V2RuTa2N5 (P3m1)
functional: PET-OMAD-S (machine-learned potential)
heat of formation: -0.91 eV atom⁻¹

Zn5MgS4Se2 (P3m1)
functional: r²SCAN+D3(BJ)-ATM
remark: doubtful: it includes the strain energy of another functional's geometry
heat of formation: -1.04 eV atom⁻¹

Ir2RuVO8 (Immm)
functional: DFT (LDA)
remark: doubtful: it includes the strain energy of another functional's geometry
heat of formation: -1.70 eV atom⁻¹

Sn2Zn3O5 (R3m)
functional: DFT (r2SCAN)
heat of formation: -1.27 eV atom⁻¹